First-principles data

Task: estimate the PBEsol+DMFT result for YPd2As2 (P-3m1) (on the lattice of YCu2As2).
Answer: largest screened d-shell local moment in the paramagnetic phase 0.032 μ_B, largest instantaneous d-shell magnetic moment 0.802 μ_B and quasiparticle mass enhancement 1.026

Q: What does PBEsol+DMFT give for tetragonal LiNiP (P4/nmm) (in the unit cell of RhNiP)?
A: The largest screened d-shell local moment in the paramagnetic phase is 0.091 μ_B, the largest instantaneous d-shell magnetic moment is 1.009 μ_B and the quasiparticle mass enhancement is 1.217.

Q: What does PBEsol+DMFT give for monoclinic Mg₃VO₄ (P2/c) (ε_biax = -3.6% in the (100) plane, all other strains zero)?
A: The largest screened d-shell local moment in the paramagnetic phase is 2.883 μ_B and the largest instantaneous d-shell magnetic moment is 2.968 μ_B.

Task: estimate the PBEsol+DMFT result for rhombohedral Nb₂AuC (R3̄m).
Answer: largest screened d-shell local moment in the paramagnetic phase 0.065 μ_B, largest instantaneous d-shell magnetic moment 1.695 μ_B and quasiparticle mass enhancement 1.074